Calculated properties

Sr₄ZnCuO₆ [C2/m, no. 12] by r²SCAN → volume 14.7 Å³ per atom
HfGe₅N₈ [F4̄3m, no. 216] by SevenNet-0 (machine-learned potential) → volume 10.9 Å³ per atom
Sr₂Hf₃O₈ [C2/m, no. 12] by PBEsol (remark: without LO-TO splitting) → highest-frequency Γ mode without LO–TO splitting 649 cm⁻¹
HfTaF₆ [Fm3̄m, no. 225] by SevenNet-l3i5 (machine-learned potential) → second-order elastic constant C11 273.4 GPa, second-order elastic constant C12 26.14 GPa, second-order elastic constant C44 -4.78 GPa